AlNiScZn (F-43m); DFT-r2SCAN; absorption of a small sphere in water (400 to 700 nm) 16 μm²/μm³; absorption of a small sphere in water (700 to 1350 nm) 4.8 μm²/μm³